With rSCAN, we obtain for Sc3InSi4O14 (space group R-3m) (remark: doubtful: the cell and its end members may not have kept one structure) an alloy formation enthalpy from the Fd3̄m parent compounds In₂Si₂O₇ and Sc₂Si₂O₇ of 8.639 meV/atom. Calculations on orthorhombic InScSi₂O₇ (space group Imma, orthorhombic) with HSE06 (remark: doubtful: it includes the strain energy of another functional's geometry) yield an alloy formation enthalpy from the Fd3̄m parent compounds In₂Si₂O₇ and Sc₂Si₂O₇ of 9.503 meV/atom.